Calculated properties

mTASK gives a (11-20)-oriented surface of hexagonal MgZnIn (space group P-6m2) (13.9 Å thick film) (remark: doubtful) a work function of 3.75 eV.

DFT (LDA) gives the (010) surface of Ba2IrO3 (space group Immm) (8.0 Å film) a work function of 2.41 eV.

GAM predicts that a (10-10)-oriented surface of hexagonal TaPd3 (space group P63/mmc) (14.2 Å thick film) has a work function of 4.60 eV.

mBEEF gives a (100)-oriented surface of tetragonal CaNiSb2 (space group P4/nmm) (6.5 Å thick film) a work function of 3.91 eV.

hybrid DFT (HSE06) gives a (101)-oriented surface of tetragonal Sc4NbCo5 (space group P4/mmm) (12.1 Å thick film) a work function of 3.62 eV.

DFT-PBEsol predicts that a film with its surfaces parallel to the (100) planes of Y4ScSb5 (thickness ≈ 14 Å, indexed as {310} in the underlying cubic cell, Dy substituted for the outermost Y) has a work function of 4.17 eV.

r²SCAN+rVV10 gives a (100)-oriented surface of tetragonal La3Ni2N3P2 (space group I4/mmm) (7.5 Å thick film) a work function of 2.87 eV.

DFT-PBEsol gives the (10-10) surface of FeAl6Si2 (space group P-62m) (17.3 Å film) a work function of 3.97 eV.